PBE gives HgMnPb2O4 (P4/mmm) (under 5 GPa) a net moment of 0.00 μB/atom.